Calculated properties

According to DFT-PBEsol, Hf3N4O6Ti3 in Cm (+2.4% (001) biaxial strain, out-of-plane dimension fixed) (remark: doubtful) has a hole effective mass (harmonic mean over directions) of 1.758 m₀.
According to DFT-PBE, O8Si3Sn in Pmm2 (uniaxial [001] strain of +1%) has a hole effective mass (harmonic mean over directions) of 1.415 m₀, a total energy per atom referenced to zero strain of 1.260 meV atom⁻¹ and a tension-positive uniaxial stress of 4.533 GPa.
At the DFT-PBEsol level, BaO6PbZr2 in P4/mmm (remark: doubtful) shows a hole effective mass (harmonic mean over directions) of 1.488 m₀.
According to DFT-PBE, tantalum pentoxide in Pmm2 has a hole effective mass (harmonic mean over directions) of 1.887 m₀.
At the DFT-PBEsol level, fluorite CdF2 in Fm-3m (-4.5% uniaxial strain along [110]) (remark: doubtful) shows a hole effective mass (harmonic mean over directions) of 2.094 m₀.
At the DFT-PBE level, NaNF6 in Fm-3m (remark: doubtful) shows a hole effective mass (harmonic mean over directions) of 7.236 m₀.
At the DFT-PBEsol level, HgSe2Te2Zn3 in Pmm2 (uniaxial [100] strain of +0.5%) (remark: doubtful: the gap is so narrow that the bands may be inverted) shows a hole effective mass (harmonic mean over directions) of 0.087 m₀.
At the DFT-PBEsol level, Zn2SiGeN4 in Pc (+1% biaxial strain in the (001) plane) shows a hole effective mass (harmonic mean over directions) of 1.066 m₀, a total energy per atom referenced to zero strain of 2.481 meV atom⁻¹ and an avg. in-plane stress (+ = tension) of 3.804 GPa.
At the DFT-PBE level, HfZr2O6 in P-3m1 (at 2 GPa) shows a hole effective mass (harmonic mean over directions) of 0.717 m₀.
According to vdW-DF-cx, GeO7SiY2 in Cm (uniaxial [001] strain of -0.75%) (remark: doubtful) has a hole effective mass (harmonic mean over directions) of 2.886 m₀.
When unstrained TiO2 (anatase, I41/amd) is measured, the hole mass is 0.8 m_e. At the RPBE level, brookite titanium dioxide in Pbca (biaxial ε_∥ = +1%, (001) plane) shows a hole effective mass (harmonic mean over directions) of 1.542 m₀.
At the PBE+U level, KScTi2O6 in Amm2 (on the lattice of KScZr2O6) shows a hole effective mass (harmonic mean over directions) of 1.832 m₀.